Computed values

1. ScRuNiZn (110) in F4̄3m, 4.3 Å thick: r2SCAN average nearest-neighbor distance 2.485 Å, height difference between the highest and lowest nuclei in the film 2.877 Å, min. internuclear distance 2.463 Å
2. TaVGe in P6̄2m: SevenNet-l3i5 (machine-learned potential) compression modulus 166 GPa
3. Co3In2O8 in C2/m: r2SCAN DOS within ~0.4 eV of EF 0.432 states/eV per atom, spin polarization around the Fermi energy -51.88 %, maximum local spin moment 0.328 μ_B
4. CsSnGaF₆ in P1, neutral interstitial gallium (Gaᵢ), supercell of 27 atoms: HSE12s computed widest DOS gap near the Fermi level EF 1.564 eV, computed E_LUMO − E_HOMO 1.300 eV, total spin moment per cell 1 μ_B, maximum local spin moment 0.105 μ_B